Computed values

Compound & Space group & Case & Theory & Remark & Result \\
\hline
PbHfO3 & P21/m, No. 11 & - & DFT (r2SCAN) & - & unit-cell edge length a 5.372 Å; lattice parameter b 3.441 Å; lattice parameter c 8.310 Å; β (conventional cell) 102.0 ° \\
Sc5Ag4In & P4/mmm, No. 123 & - & DFT-LDA & - & mean density of states in a window of roughly ±0.2 eV centred on EF 0.889 states/eV per atom \\
Y3Ir2In4 & P-6, No. 174 & - & rVV10 & - & mean density of states in a window of roughly ±0.4 eV centred on EF 0.581 states/eV per atom \\
2H-CuAlO2 & P63/mmc & Cd substituting for Cu, 1 in 8 & hybrid DFT (HSE06) & doubtful: it includes the strain energy of another functional's geometry & substitutional energy 1.88 eV \\